DFT results

[HSE06 hybrid DFT] trigonal Ba2MgF6 (P-3m1, #164): length of lattice vector a = 5.777 Å, c-axis lattice parameter = 4.500 Å, density ρ = 5.273 g/cm3, average nearest-neighbour interatomic distance = 2.164 Å, minimum interatomic distance = 1.988 Å
[GGA-PBEsol] monoclinic Co3AlCu3 (Cm, #8): length of lattice vector a = 4.416 Å, b lattice parameter = 2.540 Å, c-axis lattice parameter = 14.39 Å, density ρ = 8.155 g/cm3, average nearest-neighbour interatomic distance = 2.488 Å, average nearest-neighbor distance around Al (CN = 12) = 2.566 Å
[GGA-PBEsol] K3ScCl6 (R-3): length of lattice vector a = 7.640 Å, c-axis lattice parameter = 17.69 Å
[r2SCAN meta-GGA] chalcopyrite ZnSiN2, zinc-site aluminum, 1 in 8: length of lattice vector a = 4.437 Å, c-axis lattice parameter = 8.301 Å, average distance from the dopant site to its 4 nearest neighbors = 1.944 Å, volume change per atom = -0.132 %